Computed values

Cs2HgGeCl6 [#225] was studied in WC, where its calculated band gap E_g equals 0.7 eV.
Within WC, Heusler TaCo2Ga ((001) biaxial strain, ε_∥ = -3.6%, ε_⊥ = 0) is found to have a calculated band gap E_g of 0.0 eV.
Within r²SCAN, Y2Pd2PBiO2 [P4mm] is found to have a calculated band gap E_g of 0.0 eV.
Within AM05, AgAl7 [P4/mmm] is found to have a calculated band gap E_g of 0.0 eV.
AuAg4 [#87] (at 5 GPa) was studied in HSE, where its calculated band gap E_g equals 0.0 eV.
Al8P5Sb3 [#6] ((010) biaxial strain, ε = +2.25%) was studied in GGA-PBEsol, where its calculated band gap E_g equals 0.2 eV.
K2MgCdAs2 [#115] was studied in BEEF-vdW, where its calculated band gap E_g equals 0.5 eV.
Within PBEsol+DMFT, FePt3B2 [Fmm2] (on the lattice of FeNi3B2) is found to have a calculated band gap E_g of 0.0 eV.